1. Ti3NbN4 (space group Pm-3m): PET-OMat-S (machine-learned potential) incompressibility 270 GPa